Calculated properties

According to optB88-vdW//rev-vdW-DF2, the splitting of surface-bound MoF₆ into adsorbed MoF₅ and one fluorine adatom on the silicon-terminated (112) face of tetragonal MoSi₂ precovered with 6.5 chlorine atoms per square nanometer (in-plane cell area 1.24 nm²) (remark: the same calculation in rev-vdW-DF2 missed its lab check on clean surfaces' barriers; the surface itself rearranges; the layer rearranges into a higher form than its reference, and a lower one may exist; may include a further rebuilding of the surface; it binds differently on the clean surface; the clean surface's value is doubtful) has a TS energy shift, covered minus clean surface, gas-referenced of 1.36 eV.

At the ωB97X-D3(BJ) level, an intermediate complex in the ligand exchange RuHCl(CO)₃ + BH₃ → RuH₂(CO)₃ + BH₂Cl in the gas phase (spin singlet, original and newly formed bonds coexisting) shows a B–Cl separation for the bond created by the reaction of 1.90 angstrom and a B–Cl Mayer BO (bond made in the reaction) of 0.82.

At the HSE06 on r2SCAN geometries level, a Ga atom (bonded to 4 O; 3.96 Å from the defect) at an O vacancy (charge +2; the missing O was bonded to 3 Ga; nearest metals Ga at 1.9 Å, Ga at 2.2 Å, Ga at 2.9 Å, Ga at 3.0 Å and Ga at 3.2 Å) in Ga₂O₃ in the amorphous phase (remark: such values missed their lab check; a learned potential made the glass; includes a lasting rearrangement of the glass) shows a quadrupole interaction constant C_Q of the ⁷¹Ga nucleus of 17.8 MHz.

According to HSE06, a C dangling bond on a hollow-site C adatom back-bonded to three Si, near the interface of SiO₂ with the polar (0001) and (000-1) faces of 4H-SiC (model 3) (0.5 Å into the amorphous SiO2 from interface 1, the Si face, (0001), of 4H-SiC against SiO2, total charge 0, reaction: C• + H2 → C-H + H) (remark: one path at one site in one model; the reactants have a lower arrangement; the products have a lower arrangement; this method missed its lab check) has a ΔE_rxn of -0.36 eV.

According to TASK on r2SCAN geometries, InAlP₂ (space group P-4m2) in which Be replaces 6.25% of the Al atoms (6.8×10²⁰ cm⁻³) (periodically doped ordered alloy, neutral impurities, r2SCAN cell parameters from before doping, excluding SOC) (remark: the same calculation in HSE06 missed its lab check) has a rigid-band optical mass of the undoped host at the same hole density of 0.646 m_0 and an unscreened plasma frequency ħω_p (rigid-band model of the undoped host, same hole density) of 1.21 eV.

At the r2SCAN molecular dynamics level, one impact of a neutral 25 eV Ar atom on H/Si(111) at 1 ML on top Si sites with 7.8 H atoms per nm² swapped for Cl (straight down the normal, aimed 1.72 Å off the Cl atom sitting 2.1 Å above the top and 1.72 Å off the Si atom at the top, slab at 0 K, depth measured downward from the host's highest atom, negative above) (remark: one trajectory, not a mean) shows a projectile depth in the 32.9 fs snapshot of -2.12 angstrom, a projectile depth in the 40.5 fs snapshot of -1.49 angstrom, a projectile depth in the 79.9 fs snapshot of 1.00 angstrom, a projectile depth in the 196.3 fs snapshot of 1.97 angstrom, a projectile depth in the 361.3 fs snapshot of 0.95 angstrom and a projectile depth in the 529.3 fs snapshot of 1.82 angstrom.

According to r²SCAN, Mo₃Al [Pm3̄n] (Cr₃Si structure, sheared on the (001) plane in the [010] direction, all other stresses zero) has an E_strain at shear strain γ = 21% of 214.2 meV per atom, an E_strain at shear strain γ = 24.5% of 282.6 meV per atom, an E_strain at shear strain γ = 28% of 356.2 meV per atom, an E_strain at shear strain γ = 31.5% of 433.0 meV per atom, an E_strain at shear strain γ = 35% of 510.3 meV per atom and an E_strain at shear strain γ = 38.5% of 586.2 meV per atom.

According to HISS, an O_C-V_C pair in 4H-carborundum (C h site and C k site, spin polarization 0 μB at q=0, 1 μB at q=-1, metastable atomic arrangement at q=0) (remark: such values missed their lab check) has a FWHM at 0 K of the luminescence from hole capture by a centre of charge -1 of 0.40 eV.